crystal; space group; theory; result
Ca4TaSbN6; C2; HSE06 hybrid DFT; "crystallographic density D_x 4.845 g/cm3; average nearest-neighbour interatomic distance 2.112 Å; cell parameter a 10.43 Å; b-axis lattice constant 6.774 Å; unit-cell parameter c 6.000 Å; lattice parameter β (conventional cell) 117.8 deg"
cubic NaCu₂; Fd-3m; r2SCAN meta-GGA; "crystallographic density D_x 5.474 g/cm3; average nearest-neighbour interatomic distance 2.670 Å; cell parameter a 7.142 Å; average distance from the Cu site to its 6 nearest neighbors 2.525 Å"
rhombohedral Be₂Pb₅S₄Se₃; R3m; GGA-PBEsol; "crystallographic density D_x 7.210 g/cm3; average nearest-neighbour interatomic distance 2.664 Å; cell parameter a 3.903 Å; unit-cell parameter c 74.34 Å; average distance from the Be site to its 6 nearest neighbors 2.630 Å"
tetragonal IrRhSn₄; P4/mmm; r2SCAN meta-GGA; "crystallographic density D_x 9.959 g/cm3; average nearest-neighbour interatomic distance 2.751 Å; cell parameter a 4.491 Å; unit-cell parameter c 6.365 Å; average distance from the Rh site to its 8 nearest neighbors 2.750 Å"
LiNbO3-type zinc metagermanate; R3c; HSE06 hybrid DFT; "crystallographic density D_x 6.527 g/cm3; average nearest-neighbour interatomic distance 1.891 Å; cell parameter a 5.012 Å; unit-cell parameter c 13.05 Å; Ge–neighbour distance averaged over the 3 closest atoms 1.868 Å"
rhombohedral RbNaCdSnCl₆; R3; r2SCAN meta-GGA; "crystallographic density D_x 3.187 g/cm3; average nearest-neighbour interatomic distance 2.729 Å; cell parameter a 7.385 Å; unit-cell parameter c 18.28 Å; average distance from the Na site to its 6 nearest neighbors 2.899 Å"
rhombohedral CaSc₂ZrO₆; R-3; r2SCAN meta-GGA; "crystallographic density D_x 3.744 g/cm3; average nearest-neighbour interatomic distance 2.093 Å; cell parameter a 5.464 Å; unit-cell parameter c 16.33 Å; average distance from the Zr site to its 6 nearest neighbors 2.111 Å"
TaAu; P4/nmm; r2SCAN meta-GGA; "crystallographic density D_x 17.87 g/cm3; average nearest-neighbour interatomic distance 2.828 Å; cell parameter a 3.418 Å; unit-cell parameter c 6.012 Å; average distance from the Ta site to its 14 nearest neighbors 3.036 Å"
tetragonal ordered Zn₀.₂Hg₀.₈Se; I-4m2; GGA-PBEsol; "crystallographic density D_x 7.642 g/cm3; average nearest-neighbour interatomic distance 2.596 Å; cell parameter a 4.253 Å; unit-cell parameter c 30.34 Å; average distance from the Zn site to its 4 nearest neighbors 2.479 Å"
RaAuOF; P4/nmm; r2SCAN meta-GGA; "crystallographic density D_x 10.33 g/cm3; average nearest-neighbour interatomic distance 2.646 Å; cell parameter a 3.935 Å; unit-cell parameter c 9.511 Å; average distance from the O site to its 4 nearest neighbors 2.633 Å"
tetragonal Sb₂O₂Te; I4/mmm; r2SCAN meta-GGA; "crystallographic density D_x 7.164 g/cm3; average nearest-neighbour interatomic distance 2.488 Å; cell parameter a 3.871 Å; unit-cell parameter c 12.47 Å; average distance from the Sb site to its 4 nearest neighbors 2.274 Å"
cubic ZrRu₂In; Fm-3m; r2SCAN meta-GGA; "crystallographic density D_x 10.10 g/cm3; average nearest-neighbour interatomic distance 2.793 Å; cell parameter a 6.450 Å; average distance from the Zr site to its 8 nearest neighbors 2.793 Å"
tetragonal SrMgZnSi₂; I-4m2; r2SCAN meta-GGA; "crystallographic density D_x 3.754 g/cm3; average nearest-neighbour interatomic distance 2.689 Å; cell parameter a 4.387 Å; unit-cell parameter c 10.73 Å; average distance from the Mg site to its 4 nearest neighbors 2.644 Å"
Sc2Al2BiSb; I4mm; r2SCAN meta-GGA; "crystallographic density D_x 5.862 g/cm3; average nearest-neighbour interatomic distance 2.926 Å; cell parameter a 4.313 Å; unit-cell parameter c 14.45 Å; average distance from the Al site to its 12 nearest neighbors 3.015 Å"
monoclinic In₂AlGaN₃As; Cm; r2SCAN meta-GGA; "crystallographic density D_x 5.835 g/cm3; average nearest-neighbour interatomic distance 2.063 Å; cell parameter a 13.33 Å; b-axis lattice constant 3.406 Å; unit-cell parameter c 6.191 Å; lattice parameter β (conventional cell) 116.2 deg"
rhombohedral CsZn₄P₃; R-3m; GGA-PBEsol; "crystallographic density D_x 4.912 g/cm3; average nearest-neighbour interatomic distance 2.507 Å; cell parameter a 4.004 Å; unit-cell parameter c 35.60 Å; average distance from the Cs site to its 18 nearest neighbors 3.777 Å"